Computed values

r²SCAN on r²SCAN+rVV10 geometries predicts that a t-Hf₀.₅Zr₀.₅O₂ (100) slab in vacuum (P42/nmc, 3 cation layers) (hkl relative to a 3.6 Å × 3.6 Å × 5.2 Å cell, alternating Hf and Zr cation planes, unpassivated) (remark: not checked against measurements; the film left that phase as it relaxed, and what it became depends on the search) has a magnitude of the difference between its faces' vacuum levels of 0.43 eV.